DFT results

At the r²SCAN-D4/SMD//B3LYP-D4 level, the aqueous cleavage of the Si-Si bond of SiH-Si at a corner of a ten-atom cage cut from silicon and capped with H, as on a (111) face (a cluster model of silicon) by acid hydrolysis with H3O⁺ (3 further explicit waters, etchant at 1 mol/L, direct path with no adduct) (remark: this method missed its lab check; the change with temperature is unreliable; probably too high, as the hydronium must stay beside the bond) shows a log₁₀(k_TST/s⁻¹) per bond (80 °C, [etchant] = 1 M) of -16.9 and a log₁₀(k_TST/s⁻¹) per bond (160 °C, [etchant] = 1 M) of -13.1.